DFT results

Q: What does r²SCAN give for Co-site Cl at the Σ11 symmetric tilt grain boundary with (113) boundary plane and [1-10] tilt axis in fluorite CoSi2 (area per solute atom of 0.94 nm²) (remark: not checked against measurements; the solute relaxes over 1 Å off that site)?
A: The segregation energy from a substitutional site in bulk CoSi2 (negative if bound) (most stable site) is -0.76 eV.

Q: What does r²SCAN give for C in place of O in a stack of (010) monoclinic HfO2 between (110) Mo electrodes (monoclinic HfO2 region, 9.8 Å away from the last atomic plane of the electrode at interface 1, bonded to 3×Hf, 9.4×10¹³ cm⁻²) (remark: one site in one model)?
A: The charge state at the electrode's Fermi level is -2 e, the number of Bader electrons that the electrode gains from the defect is -0.49, the Bader charge of the C atom is -1.80 e and the length of the C atom's shortest bond, to Hf is 2.010 Å.

Task: estimate the r²SCAN+rVV10 on r²SCAN geometries result for cleavage fracture on a (100) plane decorated with Zn_Cu substitutional defects in Cu (space group Fm-3m) (3.92 Zn atoms/nm² (1 per 4 primitive surface cells), charge-neutral supercell, cleaved between atomic layers 1.79 Å apart) (remark: the same calculation in r2SCAN missed its lab check).
Answer: change in the relaxed work of separation per Zn atom (its segregation energy from the crystal to the new surface, negative if it embrittles) -0.31 eV and relative change in the relaxed work of separation (from the pure crystal's) -4.8 %

Q: What does LDA + Kubo-Greenwood on PBEsol geometries give for random substitution of silicon by nickel in nickel silicide (Ni2Si) (space group Pnma) (Mott two-current model, 12.0 in every 100 lattice sites, equivalent to 36% of Si sites, spins initialized ferromagnetically, lattice vibrations neglected, direction-averaged) (remark: spin mixing could raise it; a cell changed shape, which a film might not allow)?
A: The residual resistivity is 60.2 μΩ cm and the residual resistivity per defect concentration is 5.0 μΩ cm per % of sites.

Q: What does HSE06 + one-dimensional multiphonon theory give for H_i in zinc blende ZnTe (overall spin moment 0 μB when the defect charge is +1, 1 μB when it is 0) (remark: one charge is never the lowest (negative U); such values missed their lab check badly, and real capture can be far faster)?
A: The direct multiphonon capture cross-section at 300 K (electron capture at charge +1) is 9.7e-14 cm², the direct multiphonon capture cross-section at 150 K (electron capture at charge +1) is 2.3e-13 cm², the direct multiphonon capture cross-section at 450 K (electron capture at charge +1) is 5.6e-14 cm², the direct multiphonon capture coefficient at 300 K (electron capture at charge +1) is 3.3e-06 cm³/s and the activation energy of the capture cross-section near 300 K (electron capture at charge +1) is -0.03 eV.

Task: estimate the r²SCAN+rVV10 result for the reaction H(surface) + 1/2 Cl2(g) → Cl(surface) + 1/2 H2(g) on Ge(100)-(2×1) passivated with one H per dimer atom, in which 3.1 H/nm² have been swapped for Cl (1.28 nm² surface cell) (remark: this method missed its lab check on metals).
Answer: mean reaction energy (from zero up to this coverage) -1.64 eV

Q: What does HSE06 give for the N_O–Zn_In complex in c-In2O3 (charge -1, spin 1/2, on the In site with 6 O at a mean 2.19 Å, about C1 symmetry, nucleus: O with 1 Zn at 2.07 Å and 3 In at 2.18 to 2.24 Å, 2.92 Å from the atom with the most spin)?
A: The principal ¹⁷O hyperfine value (smallest in size) is -4.66 MHz, the principal ¹⁷O hyperfine value (middle in size) is -5.32 MHz, the principal ¹⁷O hyperfine value (largest in size) is -19.4 MHz and the core-polarization part of the isotropic ¹⁷O hyperfine coupling is 3.53 MHz.

Task: estimate the optB88-vdW//rev-vdW-DF2 result for the reaction 3 Mo(N(CH3)2)4(g) + SiHCl3(g) → Mo3Si(s) + 12 CH3NCH2(g) + 5 H2(g) + 3 HCl(g) (remark: this method missed its lab check, putting depositions too far uphill).
Answer: electronic reaction energy 11.39 eV, reaction free energy with each gas at 1 bar (200 °C) -1.80 eV, reaction free energy with each gas at 1 bar (300 °C) -4.12 eV and reaction free energy with each gas at 1 bar (400 °C) -6.46 eV

Task: estimate the HISS result for an O vacancy with added NH near the interface of amorphous SiO2 on amorphous InGaZnO4 (depth in a-SiO2 = 0.3 Å, relative to interface 1) (remark: one site in one model; a metastable level in HSE06; the passivant doesn't stay bonded at the defect; the same calculation in HSE06 missed its lab check).
Answer: transition level above valence band of amorphous InGaZnO4 (+1/0) 2.32 eV

Q: What does LAK on r²SCAN geometries give for an O atom (bonded to 2 In, 1 Ga and 1 Zn; 3.88 Å from the defect) at an O vacancy with one H 3.0 Å away (charge -1; as H on metal; the missing O was bonded to 1 In and 2 Zn; the metals nearest to the vacant site are In at 1.5 Å, Zn at 1.7 Å, Zn at 2.6 Å, Ga at 3.1 Å and Zn at 3.1 Å) in amorphous In-Ga-Zn oxide (In:Ga:Zn = 1:1:4) (remark: such values missed their lab check; a learned potential made the glass; metals trap two of the electrons, and in HSE06 such forms are almost never as stable as charge +1; the sign means little, as η is near 1)?
A: The quadrupole coupling C_Q of ¹⁷O is 2.72 MHz.

Q: What does HSE06 give for a technetium-on-gallium substitution in beta-gallia (space group C2/m) (charge +1, spin 3/2, on the Ga site with 6 O at a mean 2.00 Å, about Cs symmetry, nucleus: Ga with 6 O at 1.91 to 2.13 Å, 3.14 Å from the atom with the most spin, mean of 2 alike)?
A: The quadrupole coupling eQVzz/h of ⁶⁹Ga is 11.7 MHz, the field-gradient asymmetry η is 0.54, the net spin on the atom (in its Voronoi cell) is 0.006 electrons, the net s spin on the atom (in its PAW sphere) is 0.004 electrons and the net p spin on the atom (in its PAW sphere) is 0.003 electrons.

Q: What does r²SCAN give for an O atom (bonded to 3 Ga; 2.69 Å from the defect) at interstitial H (charge -1; as H on metal; nearest metals Ga at 1.6 Å, Ga at 1.8 Å, Ga at 2.9 Å, Ga at 3.1 Å and In at 3.2 Å) in amorphous In-Ga oxide (In:Ga = 1:2) (remark: such values missed their lab check; a learned potential made the glass; usually not the lowest form at this charge; includes a lasting rearrangement of the glass)?
A: The quadrupole coupling C_Q of ¹⁷O is 6.00 MHz and the field-gradient asymmetry η is 0.41.

Q: What does DD-PBE0 on HSE06 geometries give for the Sc_Ga–V_Ga complex in wurtzite GaN (charge -2, spin 1/2, about C1 symmetry, nucleus: Ga with 4 N at 1.92 to 1.95 Å, 1.93 Å from the atom with the most spin) (remark: the isotropic part lacks core polarization)?
A: The isotropic ⁶⁹Ga hyperfine coupling a is -92.4 MHz and the axial ⁶⁹Ga hyperfine coupling b (A∥ = a + 2b) is 3.16 MHz.

Q: What does optB88-vdW//rev-vdW-DF2 give for cyclo[CH(CH3)CH2CH2CH2CH2] adsorbed on Si-terminated HfSi(210) (axes b < c < a) (remark: the same calculation in rev-vdW-DF2 missed its lab check on binding energies)?
A: The harmonic free energy of adsorption at 10 Pa (200 °C) is 0.48 eV, the harmonic free energy of adsorption at 10 Pa (300 °C) is 0.73 eV and the harmonic free energy of adsorption at 10 Pa (400 °C) is 0.98 eV.

Q: What does optB88-vdW on rev-vdW-DF2 geometries give for an ordered monolayer of the silanetriol C10H7F17O3Si (O-H* + R-Si(OH)3 → O-Si(OH)2R* + H2O, R = 1H,1H,2H,2H-perfluorodecyl) on hydroxylated monoclinic HfO2(001), with 7.6 bridging OH per nm² (remark: this kind of calculation missed its lab check; the silanes aren't cross-linked)?
A: The packing density with the lowest energy per molecule (out of 2.53 and 3.79) is 3.79 molecules/nm².

Q: What does optB86b-vdW on r²SCAN geometries give for Sb on W's site in WC (space group P-6m2) (rich limits set by the pure elements or spontaneous vacancies, ignoring other compounds) (remark: not checked against measurements)?
A: The solution energy (W-rich, Sb from bulk Sb) is 6.30 eV and the solution energy (C-rich, Sb from bulk Sb) is 5.81 eV.

Q: What does r²SCAN+rVV10 give for Sb_6 on H-terminated Si(100)-(2×1), one H per dimer atom (most stable 3D or vertical isomer)?
A: The shortest Sb-Sb distance within the cluster is 2.84 Å, the shortest distance to a surface H atom is 2.74 Å, the net Bader charge on the cluster is 0.10 e, the net Hirshfeld spin moment on the cluster is 0.0 μB and the adhesion energy against the free cluster frozen in this shape (positive if bound) is 0.83 eV.

Task: estimate the PBEsol on HSE06 geometries result for the S_P–V_Ga complex in 3C-GaP (charge 0, spin 1, about C3v symmetry, nucleus: P with 3 Ga at 2.34 to 2.36 Å, with the most spin, mean of 3 alike).
Answer: net spin on the atom (in its Voronoi cell) 0.365 electrons

Q: What does rev-vdW-DF2 give for the surface reaction CH3CHCH_ads → CH2CHCH_ads + H_ads on NiSi(010) terminated by both Ni and Si atoms (axis convention b < a < c) (remark: this method missed its lab check)?
A: The activation barrier from the adsorbed reactant is 0.87 eV.

Task: estimate the r²SCAN ΔSCF on r²SCAN+rVV10 geometries result for a Si atom (in a molecule with no bond to the surface; bonded to N and 3 C) of intact adsorbed trimethyl(pyrrolidino)silane on hydroxylated α-Al2O3(0001), with 15.3 bridging OH per nm² (coverage 0.73 per nm²) (remark: not checked against measurements).
Answer: core-level Si 2p3/2 binding-energy shift (relative to Si bonded to N and 3 C in gaseous SiMe3(NC4H8)) -0.62 eV, initial-state part of the Si 2p3/2 shift (relative to Si bonded to N and 3 C in gaseous SiMe3(NC4H8)) 0.12 eV and final-state (screening) part of the Si 2p3/2 shift (relative to Si bonded to N and 3 C in gaseous SiMe3(NC4H8)) -0.74 eV

Task: estimate the ωB97M-V//ωB97X-D3(BJ) result for the abstraction RhCl(CO)2(g) + GeH3(g) → Rh(CO)2(g) + GeH3Cl(g) (remark: this method missed its lab check on activation energies; the saddle lies below the separated products).
Answer: activation enthalpy at 298 K (from separated reactants, doublet path) -84.8 kJ/mol

Q: What does ωB97M-V/SMD//B3LYP-D4 give for transition state 3 for Si-N bond scission of SiF3-NHSi(OH)3 (cluster model of Si3N4) by H2O in water (3 further explicit waters, in pure water, associative path; at this point: H transfer)?
A: The Si-N Wiberg bond order (bond to the leaving group) is 0.61, the intrinsic atomic orbital charge on the central Si is 1.99 e and the intrinsic atomic orbital charge on the leaving N is -1.11 e.

Task: estimate the r²SCAN result for an In atom (with a share of the trapped electrons; neighbours O at 2.12, 2.14, 2.14 and 2.25 Å; nearest metal In at 3.18 Å; 2.01 Å from the defect) at an O vacancy (charge 0; the missing O was bonded to 3 In; nearest metals In at 1.9 Å, In at 2.0 Å, In at 2.6 Å, Ga at 2.7 Å and Ga at 3.2 Å) in amorphous InGaZnO_x (In/Ga/Zn molar ratio 2/1/3) (remark: not checked against measurements; a learned potential made the glass; with the core hole its sign may differ).
Answer: initial-state In 1s binding-energy shift (relative to its element's mean in the defect-free film) 0.04 eV and initial-state In 1s binding-energy shift (relative to the same atom without the defect) 0.22 eV

Q: What does r²SCAN give for the S_C–V_Si complex in 4H-SiC (4H polytype, charge state -2, point group Cs)?
A: The mean distance from S to 3 Si neighbours (for the defect's S) is 2.175 Å and the net spin moment is 0 μB.